DFT results

r2SCAN+rVV10 gives cubic rocksalt (B1) AlN with indium and gadolinium substituting 8.33% and 8.33% of the cations, respectively (zero external stress, random alloy modelled by one Al40In4Gd4N48 SQS) a Q_Bader(Al), mean of 2.52 e, a Q_Bader(Gd), mean of 1.89 e, a Q_Bader(In), mean of 1.70 e and a Q_Bader(N), mean of -2.40 e.